First-principles data

orthorhombic Cu<sub>6</sub>HfNi<sub>4</sub>Zr (space group Immm, #71) by HSE06 → electronic DOS in a window of about ±0.4 eV centered on the Fermi energy 0.410 states/eV per atom, enthalpy of mixing ΔH<sub>mix</sub> from the P6/mmm end members ZrNi<sub>2</sub>Cu<sub>3</sub> and HfNi<sub>2</sub>Cu<sub>3</sub> 0.108 meV atom⁻¹
rhombohedral CeLaNi<sub>2</sub>O<sub>6</sub> (space group R32, #155) by r2SCAN (remark: doubtful: the average over energy may be far from the value at the Fermi level itself, and can even change the other way) → electronic DOS in a window of about ±0.4 eV centered on the Fermi energy 1.422 states/eV per atom
orthorhombic CuS<sub>3</sub>Si (space group Pmma, #51) by PBEsol+D3(BJ) → electronic DOS in a window of about ±0.4 eV centered on the Fermi energy 0.383 states/eV per atom
orthorhombic MgZr<sub>3</sub> (space group Fmmm, #69) by HSE12s → electronic DOS in a window of about ±0.4 eV centered on the Fermi energy 0.836 states/eV per atom
rhombohedral Ge<sub>5</sub>SiSn<sub>4</sub> (space group R3m, #160) by r2SCAN+SOC → electronic DOS in a window of about ±0.4 eV centered on the Fermi energy 0.052 states/eV per atom, enthalpy of mixing ΔH<sub>mix</sub> from the R3m end members Sn<sub>2</sub>Si<sub>3</sub> and Sn<sub>2</sub>Ge<sub>3</sub> 2.449 meV atom⁻¹
trigonal CN<sub>5</sub>Ta<sub>4</sub>Ti<sub>2</sub> (space group P3m1, #156) by rev-vdW-DF2 → electronic DOS in a window of about ±0.4 eV centered on the Fermi energy 0.446 states/eV per atom, spin polarisation in the vicinity of the Fermi level 5.10 %, maximum spin magnetic moment on a single atom 0.486 μ_B
monoclinic Ga<sub>2</sub>NP (space group Cm, #8) by r2SCAN+D3(BJ) → electronic DOS in a window of about ±0.4 eV centered on the Fermi energy 0.061 states/eV per atom, highest Γ-point phonon frequency of the simulation cell 584.8 cm⁻¹
Mg3ZnY2Si4 (space group Fmmm) by r2SCAN → electronic DOS in a window of about ±0.4 eV centered on the Fermi energy 0.292 states/eV per atom, highest Γ-point phonon frequency of the simulation cell 480.4 cm⁻¹
TiTa2Mo (space group Immm) by r2SCAN+SOC → electronic DOS in a window of about ±0.4 eV centered on the Fermi energy 1.101 states/eV per atom
trigonal Pt<sub>5</sub>S<sub>3</sub>Se<sub>5</sub>Te<sub>2</sub> (space group P3m1, #156), at 8 GPa by rVV10 → electronic DOS in a window of about ±0.4 eV centered on the Fermi energy 0.300 states/eV per atom
tetragonal AgNi<sub>2</sub>PdTi<sub>8</sub> (space group I4/mmm, #139) by r2SCAN+rVV10 → electronic DOS in a window of about ±0.4 eV centered on the Fermi energy 0.720 states/eV per atom, enthalpy of mixing ΔH<sub>mix</sub> from the P4/mmm end members Ti<sub>4</sub>NiPd and Ti<sub>4</sub>NiAg 8.978 meV atom⁻¹
orthorhombic LiPdZr (space group Fmm2, #42) by PBEsol → electronic DOS in a window of about ±0.4 eV centered on the Fermi energy 0.730 states/eV per atom, highest Γ-point phonon frequency of the simulation cell 465.0 cm⁻¹
Mn4Ru2Al3Ga3 (space group I4/mmm) by r2SCAN+rVV10 → electronic DOS in a window of about ±0.4 eV centered on the Fermi energy 0.449 states/eV per atom, spin polarisation in the vicinity of the Fermi level -27.32 %, maximum spin magnetic moment on a single atom 3.237 μ_B
TaNbN2 (space group P-62m) by WC → electronic DOS in a window of about ±0.4 eV centered on the Fermi energy 0.112 states/eV per atom
tetragonal HfNiRu<sub>2</sub>Zr<sub>2</sub> (space group I4mm, #107) by HSEsol → electronic DOS in a window of about ±0.4 eV centered on the Fermi energy 0.474 states/eV per atom
OsInO4 (space group P21/c) by optPBE-vdW → electronic DOS in a window of about ±0.4 eV centered on the Fermi energy 0.581 states/eV per atom, spin polarisation in the vicinity of the Fermi level -7.01 %, maximum spin magnetic moment on a single atom 0.540 μ_B
tetragonal AlPdRhTa (space group I4/mmm, #139) by PBEsol → electronic DOS in a window of about ±0.4 eV centered on the Fermi energy 0.433 states/eV per atom, G<sub>VRH</sub> 106.9 GPa, isotropic Young's modulus in the Voigt–Reuss–Hill (VRH) scheme 276.3 GPa, highest Γ-point phonon frequency of the simulation cell 355.0 cm⁻¹, enthalpy of mixing ΔH<sub>mix</sub> from the P4/mmm end members TaRh<sub>2</sub>Al and TaPd<sub>2</sub>Al -8.913 meV atom⁻¹, Poisson's ratio (Voigt–Reuss–Hill average) 0.292
tetragonal Al<sub>6</sub>Ir<sub>4</sub>NbTa (space group I4/mmm, #139) by PBEsol → electronic DOS in a window of about ±0.4 eV centered on the Fermi energy 0.268 states/eV per atom, G<sub>VRH</sub> 112.7 GPa, isotropic Young's modulus in the Voigt–Reuss–Hill (VRH) scheme 286.2 GPa, C<sub>11</sub> 341.8 GPa, C<sub>12</sub> 159.7 GPa, C<sub>13</sub> 148.8 GPa
trigonal Rh<sub>2</sub>RuSc<sub>3</sub> (space group P-3m1, #164) by r2SCAN → electronic DOS in a window of about ±0.4 eV centered on the Fermi energy 0.352 states/eV per atom
cubic NiPd<sub>3</sub>Si<sub>8</sub> (space group Pm-3m, #221) by HSE06 → electronic DOS in a window of about ±0.4 eV centered on the Fermi energy 0.254 states/eV per atom
tetragonal CoOTe (space group P4/nmm, #129) by OFR2 → electronic DOS in a window of about ±0.4 eV centered on the Fermi energy 0.738 states/eV per atom, spin polarisation in the vicinity of the Fermi level -35.09 %, maximum spin magnetic moment on a single atom 2.018 μ_B
Hf2Pt2Se7Te (space group Pm) by LDA → electronic DOS in a window of about ±0.4 eV centered on the Fermi energy 0.222 states/eV per atom
tetragonal Ba<sub>2</sub>CrNbO<sub>2</sub>S<sub>4</sub> (space group I4/mmm, #139) by PBEsol (remark: not the ground state) → electronic DOS in a window of about ±0.4 eV centered on the Fermi energy 0.216 states/eV per atom, spin polarisation in the vicinity of the Fermi level 65.22 %, highest Γ-point phonon frequency of the simulation cell 658.9 cm⁻¹, maximum spin magnetic moment on a single atom 2.270 μ_B
HfTiNi2Si8 (space group P2/m) by r2SCAN+rVV10 → electronic DOS in a window of about ±0.4 eV centered on the Fermi energy 0.329 states/eV per atom, enthalpy of mixing ΔH<sub>mix</sub> from the R-3m end members TiNiSi<sub>4</sub> and HfNiSi<sub>4</sub> 6.350 meV atom⁻¹